DFT-r2SCAN gives NbLiO2 in No. 160 a c_v at 298 K of 0.561 J/g·K. DFT-r2SCAN gives Rb2Cu(H2P2O7)2·2H2O in No. 2 a c_v at 298 K of 0.697 J/g·K. r2SCAN+U predicts that Cr3Ca2O8 in No. 2 has a c_v at 298 K of 0.659 J/g·K. DFT-r2SCAN predicts that SmB3O6 in C2/c has a c_v at 298 K of 0.505 J/g·K. DFT-r2SCAN gives SrP8N14 in No. 63 a c_v at 298 K of 0.585 J/g·K. DFT-r2SCAN predicts that Na3GaB4O9 in P21/m has a c_v at 298 K of 0.788 J/g·K. r2SCAN+U predicts that ZnCrRhO4 in Imma has a c_v at 298 K of 0.448 J/g·K. DFT-r2SCAN gives AlMgY3S7 in No. 173 a c_v at 298 K of 0.493 J/g·K. DFT-r2SCAN gives SrGa2SnO6 in R-3 a c_v at 298 K of 0.434 J/g·K. r2SCAN+rVV10 predicts that InZnAsSe in No. 160 has a c_v at 298 K of 0.284 J/g·K. r2SCAN+rVV10 predicts that ZrNH3F4 in No. 2 has a c_v at 298 K of 0.760 J/g·K. DFT-r2SCAN gives NaSrBO3 in P21/c a c_v at 298 K of 0.630 J/g·K. DFT-r2SCAN predicts that löllingite (FeAs2) has a c_v at 298 K of 0.327 J/g·K. r2SCAN+rVV10 gives MgN2H6Cl2 in No. 74 a c_v at 298 K of 1.17 J/g·K. r2SCAN+rVV10 predicts that HfLiKCl6 in No. 163 has a c_v at 298 K of 0.481 J/g·K. r2SCAN+rVV10 predicts that InZnAgTe3 in No. 8 has a c_v at 298 K of 0.217 J/g·K.